Simulation summary

Compound, Symmetry, Case, Theory, Remark, Result
clean molybdenum (110) surface, -, "ordered monolayer of the alkyne C20H38 (R-C≡CH → RCC* + ½ H2, R = octadecyl), 3.58 × 10¹⁴ molecules/cm², 1 per cell", r2SCAN+rVV10 on rev-vdW-DF2 geometries, this kind of calculation missed its lab check; such changes were mostly too negative, Φ_coated − Φ_uncoated -0.92 eV
monoclinic IGZO, P2/m, "N_O–Sn_Ga pair, Ga and Zn ordered in rows, charge 0, on the O site with 2 Ga at 1.88 to 2.15 Å and 2 Zn at 1.97 Å, atom: N with 1 Ga at 1.88 Å, 2 Zn at 1.95 to 1.96 Å and 1 Sn at 2.06 Å, part of the defect", HSE06 ΔSCF on r2SCAN geometries, such values missed their lab check, N 1s BE shift referenced to the nitrogen-on-oxygen defect with charge -1 0.80 eV